DFT results

* bare W(110) surface, reaction HfCl4 → HfCl3* + Cl* at a full inhibitor layer of aniline (bound by aniline → C6H6N* + ½ H2; 2.7 per nm²), 1.48 nm² surface unit cell, gas-phase pressure of 10 Pa: transition-state theory on rev-vdW-DF2//r2SCAN+rVV10 (remark: not checked against measurements; from a constrained structure, not a true saddle; the product can fall back, so it assumes a further step that takes 1 s; the top may be a constrained point on the way into the layer; with estimated vibrations) log10 of the net rate per site in s⁻¹, ignoring competing reactions (150 °C) -3.3, log10 of the net rate per site in s⁻¹, ignoring competing reactions (250 °C) -5.4, log10 of the net rate per site in s⁻¹, ignoring competing reactions (350 °C) -6.7
* a-HfO$_2$ (6.7 OH/nm²), tetrakis(dimethylamido)hafnium adsorbed on a full inhibitor layer of octylphosphonic acid (bound by OctPO3H2 + OH* → PC8H17O3* + H* + H2O; 5.0 per nm²), less one molecule per cell,, surface cell area 1.19 nm²: optB88-vdW//r2SCAN+rVV10 (remark: not checked against measurements; one patch of a glass that a learned potential made; the reference layer relaxed to a lower form) molecular adsorption energy (negative if bound) -1.06 eV
* (111)-oriented TiN terminated by a full monolayer of NH instead of the next plane of nitrogen, reaction N-H* + HfCp(NMe2)3 → N-Hf(C5H5)(NMe2)2* + HNMe2 (HfCp(NMe2)3 = (cyclopentadienyl)tris(dimethylamido)hafnium), surface cell area 0.93 nm²: optB88-vdW//r2SCAN+rVV10 (remark: not checked against measurements; the gaseous product is hardly bound there) reaction energy (from the separated reactants to the adsorbed products) 0.32 eV
* bare Ru(0001) surface, reaction [C5H14NSi]* + CoCp2 → C5H5* + [C5H14NSi]Co(C5H5)* (CoCp2 = bis(cyclopentadienyl)cobalt) at a full inhibitor layer of (dimethylamino)trimethylsilane (bound by SiMe3(NMe2) → SiC5H14N* + ½ H2; 1.9 per nm²), 1.57 nm² surface unit cell, gas-phase pressure of 10 Pa: transition-state theory on rev-vdW-DF2//r2SCAN+rVV10 (remark: not checked against measurements; from a constrained structure, not a true saddle; its electronic state is in doubt; the final products' energy is unknown; with estimated vibrations) log10 of the net rate per site in s⁻¹, ignoring competing reactions (150 °C) -43.7, log10 of the net rate per site in s⁻¹, ignoring competing reactions (250 °C) -35.6, log10 of the net rate per site in s⁻¹, ignoring competing reactions (350 °C) -29.9
* (101) face of α-cristobalite (SiO$_2$) bearing 4.9 chlorine atoms per square nanometer, reaction Cl* + Hf(NEtMe)4 → NEtMe* + HfCl(NEtMe)3 (Hf(NEtMe)4 = tetrakis(ethylmethylamido)hafnium), surface cell area 1.63 nm²: rev-vdW-DF2//r2SCAN+rVV10 (remark: not checked against measurements) reaction energy (from the separated reactants to the separated products) -0.98 eV, reaction energy (from the separated reactants to the separated products, with the surface annealed) -1.08 eV
* bare Cu(111) surface, reaction Ru(tmm)(CO)3 → Ru(tmm)(CO)2* + CO* (Ru(tmm)(CO)3 = tricarbonyl(trimethylenemethane)ruthenium) at a full inhibitor layer of HCOOH (bound by HCOOH → CHO2* + ½ H2; 6.7 per nm²), 1.48 nm² surface unit cell, gas-phase pressure of 10 Pa: transition-state theory on rev-vdW-DF2//r2SCAN+rVV10 (remark: not checked against measurements; a lower path may exist; from a constrained structure, not a true saddle; the inhibitors move aside, over an unknown barrier; with estimated vibrations) log10 of the rate constant of the reaction from the adsorbed state in s⁻¹ (250 °C) -5.4